Task: estimate the r2SCAN meta-GGA result for Ca2ScRh5B2 (space group P4/mbm).
Answer: Sc 3d electron count per atom (filled states) 1.7, occupied Sc 3d band centre relative to E_F -1.99 eV, Rh 4d electron count per atom (filled states) 8.4, occupied Rh 4d band centre relative to E_F -2.56 eV, B 2p electron count per atom (filled states) 2.4 and occupied B 2p band centre relative to E_F -4.07 eV

Task: estimate the r2SCAN meta-GGA result for IrRh₄La₂B₄ (space group #69).
Answer: Ir 5d electron count per atom (filled states) 7.8, occupied Ir 5d band centre relative to E_F -3.89 eV, B 2p electron count per atom (filled states) 2.4 and occupied B 2p band centre relative to E_F -4.38 eV

Q: What does r2SCAN meta-GGA give for TiNiRhSn (space group I-4m2)?
A: The Ti 3d electron count per atom (filled states) is 2.9, the occupied Ti 3d band centre relative to E_F is -2.36 eV, the Ni 3d electron count per atom (filled states) is 8.9, the occupied Ni 3d band centre relative to E_F is -2.34 eV, the Rh 4d electron count per atom (filled states) is 8.4 and the occupied Rh 4d band centre relative to E_F is -3.18 eV.

Task: estimate the r2SCAN meta-GGA result for InCuZrHf (space group #99).
Answer: In 5s electron count per atom (filled states) 1.0, occupied In 5s band centre relative to E_F -6.28 eV, In 5p electron count per atom (filled states) 2.3 and occupied In 5p band centre relative to E_F -3.00 eV

Task: estimate the r²SCAN+U result for UInCaCl₆ (space group #163).
Answer: Cl 3p electron count per atom (filled states) 5.5 and chlorine 3p band centre (filled states only, valence band top at zero) -4.11 eV

Q: What does r2SCAN meta-GGA give for CrAgKO₄ (space group #11)?
A: The K 3p electron count per atom (filled states) is 6.0, the potassium 3p band centre (filled states only, valence band top at zero) is -11.94 eV, the Ag 4d electron count per atom (filled states) is 9.8, the silver 4d band centre (filled states only, valence band top at zero) is -1.61 eV, the Cr 3d electron count per atom (filled states) is 3.9 and the chromium 3d band centre (filled states only, valence band top at zero) is -4.41 eV.

Q: What does r2SCAN meta-GGA give for Pt₃ScGe₂ (space group #12)?
A: The Sc 3d electron count per atom (filled states) is 1.8, the occupied Sc 3d band centre relative to E_F is -2.46 eV, the Pt 5d electron count per atom (filled states) is 9.0, the occupied Pt 5d band centre relative to E_F is -3.97 eV, the Ge 4s electron count per atom (filled states) is 1.4 and the occupied Ge 4s band centre relative to E_F is -9.77 eV.

Q: What does r2SCAN meta-GGA give for Ga₂AgCuY₂ (space group #156)?
A: The Ga 4s electron count per atom (filled states) is 1.2, the occupied Ga 4s band centre relative to E_F is -6.51 eV, the Ga 4p electron count per atom (filled states) is 2.6 and the occupied Ga 4p band centre relative to E_F is -2.12 eV.

Task: estimate the r²SCAN+rVV10 result for Ba2NiGe (space group R3m).
Answer: Ge 4p electron count per atom (filled states) 3.8 and occupied Ge 4p band centre relative to E_F -2.05 eV

Q: What does r²SCAN+U+rVV10 give for nchwaningite (Mn₂SiO₃(OH)₂·H₂O)?
A: The O 2p electron count per atom (filled states) is 5.2 and the oxygen 2p band centre (filled states only, valence band top at zero) is -4.78 eV.

Task: estimate the r²SCAN+rVV10 result for InBaNaTe₃ (space group #11).
Answer: Ba 5p electron count per atom (filled states) 6.0, barium 5p band centre (filled states only, valence band top at zero) -13.00 eV, In 5s electron count per atom (filled states) 1.1, indium 5s band centre (filled states only, valence band top at zero) -5.84 eV, In 5p electron count per atom (filled states) 1.8 and Te 5s electron count per atom (filled states) 1.8

Q: What does r²SCAN+U give for Na3CoIn3O8 (space group R-3m)?
A: The Co 3d electron count per atom (filled states) is 6.9, the cobalt 3d band centre (filled states only, valence band top at zero) is -3.22 eV, the In 5s electron count per atom (filled states) is 0.6, the indium 5s band centre (filled states only, valence band top at zero) is -4.46 eV, the In 5p electron count per atom (filled states) is 0.7 and the indium 5p band centre (filled states only, valence band top at zero) is -2.93 eV.

Task: estimate the r²SCAN+rVV10 result for BiBa₈Sb₃I₄ (space group #166).
Answer: Sb 5s electron count per atom (filled states) 1.8, antimony 5s band centre (filled states only, valence band top at zero) -7.33 eV, Sb 5p electron count per atom (filled states) 5.0, antimony 5p band centre (filled states only, valence band top at zero) -0.49 eV, I 5p electron count per atom (filled states) 5.7 and iodine 5p band centre (filled states only, valence band top at zero) -3.79 eV

Task: estimate the r2SCAN meta-GGA result for Sc4C2TeS (space group P-6m2).
Answer: Sc 3d electron count per atom (filled states) 1.7, occupied Sc 3d band centre relative to E_F -2.97 eV, C 2p electron count per atom (filled states) 3.6, occupied C 2p band centre relative to E_F -2.13 eV, Te 5s electron count per atom (filled states) 1.7 and occupied Te 5s band centre relative to E_F -11.93 eV

Task: estimate the r2SCAN meta-GGA result for Pd₆Ca₂P₃ (space group #189).
Answer: Pd 4d electron count per atom (filled states) 9.3, occupied Pd 4d band centre relative to E_F -3.44 eV, P 3p electron count per atom (filled states) 3.9 and occupied P 3p band centre relative to E_F -4.32 eV

Task: estimate the r2SCAN meta-GGA result for Ag₃Pt (space group #187).
Answer: Pt 5d electron count per atom (filled states) 9.1, occupied Pt 5d band centre relative to E_F -2.73 eV, Ag 4d electron count per atom (filled states) 9.9 and occupied Ag 4d band centre relative to E_F -4.79 eV

Task: estimate the r2SCAN meta-GGA result for SnIn₂S₄ (space group #62).
Answer: S 3p electron count per atom (filled states) 4.6 and sulfur 3p band centre (filled states only, valence band top at zero) -3.01 eV

Q: What does r²SCAN+U give for InNi₃Rb₂F₁₂ (space group #166)?
A: The Rb 4p electron count per atom (filled states) is 6.0, the occupied Rb 4p band centre relative to E_F is -8.76 eV, the Ni 3d electron count per atom (filled states) is 8.0, the occupied Ni 3d band centre relative to E_F is -2.35 eV, the In 5s electron count per atom (filled states) is 0.4 and the occupied In 5s band centre relative to E_F is -5.77 eV.

Task: estimate the r2SCAN meta-GGA result for V₅NaSe₈ (space group #8).
Answer: V 3d electron count per atom (filled states) 3.7, vanadium 3d band centre (filled states only, valence band top at zero) -1.89 eV, Se 4p electron count per atom (filled states) 4.7 and selenium 4p band centre (filled states only, valence band top at zero) -3.24 eV

Q: What does r2SCAN meta-GGA give for BiZnPt₆ (space group #123)?
A: The Pt 5d electron count per atom (filled states) is 9.0, the occupied Pt 5d band centre relative to E_F is -3.28 eV, the Zn 3d electron count per atom (filled states) is 10, the occupied Zn 3d band centre relative to E_F is -7.17 eV, the Bi 6s electron count per atom (filled states) is 1.8 and the occupied Bi 6s band centre relative to E_F is -11.30 eV.

Task: estimate the r²SCAN+rVV10 result for C10H10BrClN2OS (space group P-1).
Answer: N 2p electron count per atom (filled states) 3.6, nitrogen 2p band centre (filled states only, valence band top at zero) -6.54 eV, S 3p electron count per atom (filled states) 4.4, sulfur 3p band centre (filled states only, valence band top at zero) -1.62 eV, Br 4p electron count per atom (filled states) 5.0 and bromine 4p band centre (filled states only, valence band top at zero) -2.42 eV

Task: estimate the r2SCAN meta-GGA result for Tc₂PbO₆ (space group #166).
Answer: Pb 6s electron count per atom (filled states) 1.8, occupied Pb 6s band centre relative to E_F -7.05 eV, Pb 6p electron count per atom (filled states) 0.9, occupied Pb 6p band centre relative to E_F -4.34 eV, Tc 4d electron count per atom (filled states) 4.6 and occupied Tc 4d band centre relative to E_F -4.56 eV

Q: What does r2SCAN meta-GGA give for HfU₃Na₄N₈ (space group #166)?
A: The U 6d electron count per atom (filled states) is 1.9, the uranium 6d band centre (filled states only, valence band top at zero) is -3.78 eV, the U 5f electron count per atom (filled states) is 2.6, the uranium 5f band centre (filled states only, valence band top at zero) is -1.88 eV, the Hf 5d electron count per atom (filled states) is 1.9 and the hafnium 5d band centre (filled states only, valence band top at zero) is -3.41 eV.

Task: estimate the r2SCAN meta-GGA result for LaMg6Zn4 (space group P-6m2).
Answer: La 5d electron count per atom (filled states) 3.1, occupied La 5d band centre relative to E_F -1.40 eV, La 4f electron count per atom (filled states) 0.1, occupied La 4f band centre relative to E_F -1.03 eV, Zn 3d electron count per atom (filled states) 10 and occupied Zn 3d band centre relative to E_F -7.51 eV